Calculated properties

When Crᵢ diffusion in polar orthorhombic HfO₂ (net charge 0, unpaired electrons: 2) is calculated with RPA+ on HSE06's orbitals (remark: If the spin changes on the way, to 4 unpaired electrons, the barrier in r2SCAN could be as low as 1.75 eV; If the spin changes on the way, to 4 unpaired electrons, the barrier in HSE06 could be as low as 1.60 eV; this method missed its lab check), the migration barrier (along [0 0 1]) is 2.49 eV.

We ran RPA+ on HSE06's orbitals on Br migration by the vacancy mechanism in CsBr (CsCl-type, charge +1) (remark: not checked against measurements) and found that its migration barrier (one hop, over the shortest distance, 4.33 Å) is 0.35 eV.

We ran HSE06 on Ruᵢ diffusion in monoclinic ZrO₂ (singly positive, unpaired electrons: 1) and found that its migration barrier (within the (1 0 0) plane) is 3.02 eV.

We ran RPA+ on HSE06's orbitals on Brᵢ diffusion in gallium arsenide (GaAs) (singly negative) (remark: not checked against measurements) and found that its migration barrier (in all three dimensions) is 0.85 eV.

We ran CCSD(T) embedded in RPA+ on diffusion of In-site Ge via In vacancies in indium phosphide (InP) (doubly negative) (remark: The region's orbitals weren't clearly set apart from the rest in both structures, so the two regions may not be alike; this method missed its lab check) and found that its migration barrier (in all three dimensions) is 2.63 eV.

We ran RPA+ on r²SCAN's orbitals on Zrᵢ diffusion in zincblende BN (doubly positive) (remark: this method missed its lab check) and found that its migration barrier (in all three dimensions) is 3.54 eV.

We ran r²SCAN on a learned potential's paths on V_Co migration in CoSn intermetallic in P6/mmm (path: the easiest) and found that its migration barrier is 1.66 eV.

We ran RPA+ on HSE06's orbitals on Cr migration by the interstitial mechanism in Al2O3 (corundum, charge +3, unpaired electrons: 3) (remark: 1 of the search's elastic bands or relaxations gave no result, which could hide a lower path; this method missed its lab check) and found that its migration barrier (along [0 0 1]) is 3.45 eV.

When Hf migration by the interstitial mechanism in InGaAs2 in P-4m2 (ordered zinc-blende, charge +2) is calculated with HSE06, the migration barrier (within the (0 0 1) plane) is 1.13 eV.

We ran r²SCAN+rVV10 on a learned potential's paths on V_Pb migration in cotunnite (PbCl₂) (ion charge: 2, path: the easiest) and found that its migration barrier is 0.88 eV.

We ran r²SCAN on a learned potential's paths on Be migration by the vacancy mechanism in zinc-blende BeSe in F-43m (charge: 2, path: the easiest) and found that its migration barrier is 1.67 eV.

We ran RPA+ on r²SCAN's orbitals on V_Cl migration in fluorite-type SrCl₂ (singly positive) and found that its migration barrier (one hop, over the shortest distance, 3.50 Å) is 0.22 eV.